Calculated properties

| crystal | space group | system | theory | result | experimental value |
|---|---|---|---|---|---|
| Al4C3 | C2/m | neutral carbon vacancy defect (5-fold site), (11-20) biaxial strain ε = +1.2%, 28-atom cell, Al-rich limit | MACE-MPA-0 (machine-learned potential) | formation energy 0.78 eV | - |
| SnSi9 | Cm | neutral Si vacancy (site 5 of 9), 30-atom cell | DFT (r2SCAN) | mean outward shift of the defect site's first shell of neighbours -0.173 Å; largest shift of a host atom 0.416 Å | - |
| MgZnSiGeO6 | R3 | neutral Ge-on-Mg antisite, 40-atom cell | DFT (PBE) | mean outward shift of the defect site's first shell of neighbours 0.109 Å; largest shift of a host atom 0.147 Å | - |
| double perovskite MoZnBa2O6 | - | oxygen-site nitrogen, 1/24 substitution | PBE+U | calculated widest gap near the Fermi level 2.253 eV; calculated gap between filled and empty levels 0.000 eV | - |
| HfO2 | Pca21 | Zr substituting for Hf, 12.5% Zr | HSE06@PBE | calculated widest gap near the Fermi level 6.154 eV; calculated gap between filled and empty levels 6.154 eV | undoped HfO2 (phase not stated): band gap = 5.68 eV (approximate value) |
| BiAsF10 | P4/m | - | PBE0 | calculated band gap 4.90 eV | - |
| ordered AgAl0.5Ga0.5Te2 | I-4 | - | DFT (r2SCAN) | formation energy -0.39 eV/atom | - |
| Sn2S3Se | R-3m | - | PET-OMAD-S (machine-learned potential) | volume 23.7 Å³/atom | - |
| BiGa2Se4 | P4/nnc | gallium-site aluminum (site 1 of 2), 1/8 substitution | DFT (r2SCAN) | substitution energy -0.80 eV | - |
| Ti2HfN3 | I4/mmm | hafnium-site lead, 1/5 substitution | DFT (PBEsol) | lattice constant a 3.095 Å; lattice constant c 13.13 Å; mean distance from the doped site to its 6 nearest neighbours 2.352 Å; change in volume per atom 3.579 % | - |
| FeSb2 | - | (010) thin film, t ≈ 10 Å, outermost Sb atoms replaced with P | DFT (PBE) | density of states within about 0.2 eV of the Fermi level 0.645 states/eV per atom; spin polarisation near the Fermi level -21.29 %; largest spin moment on one atom 1.003 μB | - |
| antifluorite Ir2P | - | phosphorus-site antimony, 1/8 substitution | PET-OMAD-S (machine-learned potential) | substitution energy 2.57 eV | - |
| rock salt YSb | - | (001) slab, 18.3-Å-thick slab | DFT (PBE) | work function 4.17 eV | - |
| ordered Sn0.5Ge0.5O2 | P21/c | (001) slab, 7.5-Å-thick slab | HSE06@PBE | calculated smallest direct gap 2.169 eV | - |
| ordered W0.75Mo0.25 | Immm | (010) slab, 6.8-Å-thick slab | DFT (PBE) | mean distance to the nearest neighbour 2.693 Å; distance between the film's outermost nuclei 4.355 Å; shortest distance between two atoms 2.691 Å | - |
| MgHg2Te3 | I-4m2 | (100) surface, 6.9 Å film | WC | ionization energy 5.07 eV | - |